Calculated properties

a-HfO₂ (6.7 OH/nm²), S atom (bonded to 4 F) of intact adsorbed SF4, coverage 0.84 × 10¹⁴ cm⁻² | r2SCAN ΔSCF on r2SCAN+rVV10 geometries (remark: not checked against measurements; one small patch, and a learned potential made the glass; less sure, as electrons probably drifted into a level that the hole pulls down) | core-level S 2p3/2 binding-energy shift (relative to S bonded to 4 F in gaseous SF4): -2.43 eV | final-state (screening) part of the S 2p3/2 shift (relative to S bonded to 4 F in gaseous SF4): -2.42 eV
pristine α-Al₂O₃(11̄02), S atom (in C2H5S; bonded to C, and to Al of the surface; accepting an H bond from O) of reacted EtSH (split into C2H5S (on Al) and H (on O)), coverage 0.82 × 10¹⁴ cm⁻² | r2SCAN ΔSCF on r2SCAN+rVV10 geometries (remark: not checked against measurements; other products may be lower) | core-level S 2p3/2 binding-energy shift (relative to S bonded to H and C in gaseous EtSH): -2.50 eV | initial-state part of the S 2p3/2 shift (relative to S bonded to H and C in gaseous EtSH): -0.93 eV | final-state (screening) part of the S 2p3/2 shift (relative to S bonded to H and C in gaseous EtSH): -1.57 eV
bare In0.5Ga0.5As(110), S atom (bonded to H and C, and to Ga of the surface) of intact adsorbed EtSH, coverage 0.69 per nm² | HSE06 ΔSCF on r2SCAN+rVV10 geometries (remark: not checked against measurements; the alloy is an ordered stand-in) | core-level S 2p3/2 binding-energy shift (relative to S bonded to H and C in gaseous EtSH): -0.67 eV
clean Mo(110) surface, S atom (bonded to 4 Mo of the surface) of reacted SF4 (split into S (on Mo) and 4 × F (on Mo)), coverage 0.89 × 10¹⁴ cm⁻² | r2SCAN ΔSCF on r2SCAN+rVV10 geometries (remark: not checked against measurements; other products may be lower) | core-level S 2p3/2 binding-energy shift (relative to S bonded to 4 F in gaseous SF4, after adding the adsorbate-free surface's work function): -11.20 eV | initial-state part of the S 2p3/2 shift (relative to S bonded to 4 F in gaseous SF4, after adding the adsorbate-free surface's work function): -6.55 eV | final-state (screening) part of the S 2p3/2 shift (relative to S bonded to 4 F in gaseous SF4, after adding the adsorbate-free surface's work function): -4.65 eV
clean c-TaN(100) with a distorted structure, S atom (bonded to Ta of the surface) of reacted SF4 (split into S (on Ta) and 4 × F (on Ta)), coverage 0.65 × 10¹⁴ cm⁻² | r2SCAN ΔSCF on r2SCAN+rVV10 geometries (remark: not checked against measurements; the thin slab distorts; the surface is metastable, as it has a lower form; the slab is probably too thin, so it may be 0.4 eV off; other products may be lower) | core-level S 2p3/2 binding-energy shift (relative to S bonded to 4 F in gaseous SF4, after adding the adsorbate-free surface's work function): -13.33 eV | initial-state part of the S 2p3/2 shift (relative to S bonded to 4 F in gaseous SF4, after adding the adsorbate-free surface's work function): -8.97 eV | final-state (screening) part of the S 2p3/2 shift (relative to S bonded to 4 F in gaseous SF4, after adding the adsorbate-free surface's work function): -4.36 eV